Calculated properties

According to HSE06 hybrid DFT, monoclinic ZrP2S6 (space group C2/m) has a calculated smallest direct gap of 1.76 eV.
According to r2SCAN meta-GGA, trigonal LaSc3InN5 (space group P-3) has a ΔE_f of -1.54 eV atom⁻¹.
According to r2SCAN meta-GGA, BaSr5Zr6(BO3)12 (space group C2) has a density of 4.06 g/cm³, an energy relative to the most stable decomposition products of 6 meV atom⁻¹ and an atomization energy per atom of 6.84 eV atom⁻¹.
According to r2SCAN+U, rhombohedral CaTiO2 (space group R-3m) has a density of 4.16 g/cm³ and an energy relative to the most stable decomposition products of 116 meV atom⁻¹.
At the r2SCAN+U level, tetragonal Fe23O32 (space group P-4m2) shows a ΔE_f of -1.62 eV atom⁻¹.
According to HSE06 with spin-orbit coupling, cubic Ca3Sn (space group Pm-3m) has a HSE06+SOC band gap of 0.00 eV and an E_inv (HSE06, negative for inverted bands) of -0.46 eV.
At the r2SCAN+rVV10 level, monoclinic RhAu3Sb2 (space group P2/m) shows a volume per atom of 19.8 Å³/atom.
According to r2SCAN meta-GGA, triclinic ScAgC (space group P-1) has a volume per atom of 14.9 Å³/atom.
According to r2SCAN meta-GGA, tetragonal Ca2RhO4 (space group I4/mmm) has a density of 4.70 g/cm³, an energy relative to the most stable decomposition products of 114 meV atom⁻¹, an atomization energy per atom of 5.16 eV atom⁻¹ and a D(E_F) of 0.26 per eV per atom.
At the r2SCAN meta-GGA level, the (0001) surface of Cr2GeB (space group P63/mmc) shows an E_surf of 2.04 J m⁻².
At the a photovoltaic cell's simulation (drift-diffusion, with HSE06's gap and AMSET on r2SCAN's bands) level, tetragonal Ba4P2S (space group I-42d) (light: lamp, lifetime: 1, gap: HSE06, bands: semilocal) shows a power conversion efficiency under lamp illumination of 19.0 %, an open-circuit voltage under lamp illumination of 0.90 V, an I_sc per watt of incident lamp light of 272 mA/W and a fill factor (FF) under the lamp of 78 %.
According to DFT (PBEsol), orthorhombic MnFe4Ga (space group Cmmm) has a volume per atom of 10.9 Å³/atom.
At the r2SCAN meta-GGA level, triclinic Ca2Fe3IrSi4(012) surface (space group P1) shows an E_surf of 1.46 J m⁻².
According to r2SCAN+DMFT at 600 K with a fixed double counting, paramagnetic, orthorhombic Sc3Co4Pd2In2Sn (space group Immm) (double counting: fixed, bands: r2scan, kelvin: 600) has a calculated paramagnetic-phase band gap from dynamical mean-field theory of 0.0 eV, a largest long-time local moment (z component, paramagnetic DMFT) of 0.56 μ_B and a largest unscreened (instantaneous) local moment along one axis within DMFT of 1.48 μ_B.
At the r2SCAN+U level, rhombohedral KRu3Mo2O14 (space group R-3m) shows an energy gain ΔE of the lowest spin order identified, collinear or noncollinear, vs. the candidate's own order of 15.1 meV per magnetic atom, an energy gain of noncollinear order at fixed geometry of 21.1 meV per magnetic atom, a ∠(S_i, S_j) for the closest spins that are neither parallel nor antiparallel of 120 deg, an E(lowest collinear) − E(noncollinear) of 15.1 meV per magnetic atom, an energy gain of noncoplanar order over the lowest coplanar or collinear state of 0.0 meV per magnetic atom and a ΔE = E(FM) − E(lowest order, noncollinear included) of 117 meV per magnetic atom.
At the DFT (PBEsol) level, tetragonal MgNi2Pd9Te2 (space group P4mm) shows a density of 10.35 g/cm³, an energy relative to the most stable decomposition products of 77 meV atom⁻¹ and a D(E_F) of 0.94 per eV per atom.